First-principles data

(100)-oriented MgPbO$_{2}$ surface (space group P4/nmm, no. 129), film 8.0 angstroms in thickness
functional: DFT (PBEsol)
EA: 3.2 eV

(010)-oriented orthorhombic lanthanum orthotantalate surface, film 15.0 angstroms in thickness
functional: DFT (PBE)
EA: 2.8 eV

ordered GaSe$_{0.5}$S$_{0.5}$ (space group R3m, no. 160), nanosheet, 3L
functional: HSE06@PBE
remark: doubtful
EA: 4.2 eV

yttrium sesquioxide (Y$_{2}$O$_{3}$) (space group R$\bar{3}$c, no. 167), (0001) surface plane, film 7.6 angstroms in thickness
functional: HSE06 hybrid DFT
EA: 1.2 eV
experiment: Y2O3 (Ia-3): electron affinity 1.84 eV

BiSbSeTe$_{2}$ (space group C2/m, no. 12), nanosheet, layer count 1
functional: HSE06@PBE
EA: 4.1 eV

lutetium(III) fluoride (LuF$_{3}$) (space group P$\bar{3}$m1, no. 164), (11$\bar{2}$0) surface plane, film 7.7 angstroms in thickness
functional: WC
EA: 1.7 eV

MoSeTe (space group P6$_{3}$mc, no. 186), nanosheet, 2L
functional: HSEsol
remark: doubtful
EA: 3.4 eV

ilmenite-type ZnGeO3 (space group R-3), (11-20) surface, 7.5 Å film
functional: r2SCAN meta-GGA
EA: 5.0 eV

(100)-oriented Pb$_{4}$SnS$_{5}$ surface (space group I4/mmm, no. 139), film 4.2 angstroms in thickness
functional: DFT (PBE)
EA: 3.1 eV

Sn2Pt2S4TeSe3, sheet
functional: rev-vdW-DF2
remark: doubtful
EA: 4.9 eV

matlockite (PbFCl), (100) surface plane, film 10.2 angstroms in thickness
functional: PBE+SOC
EA: 3.3 eV

(001)-oriented diamond-cubic germanium surface (space group Fd$\bar{3}$m, no. 227), H-capped slab of thickness 10.0 Å
functional: DFT (PBEsol)
EA: 3.6 eV

TaPO5, (100) film, about 10 Å thick (on the ordered crystal's own axes)
functional: DFT (PBEsol)
EA: 5.0 eV

HfSiC2 (space group R3m), (11-20) surface, 8.3 Å film
functional: DFT-LDA
EA: 3.4 eV

clausthalite (lead monoselenide), (001) surface plane, film 15.5 angstroms in thickness
functional: HSE06@PBE
EA: 3.7 eV
experiment: PbSe (Fm-3m): electron affinity 4.2 eV

TiIrBr$_{6}$ (space group C2, no. 5), nanosheet, layer count 1
functional: DFT-LDA
EA: 4.9 eV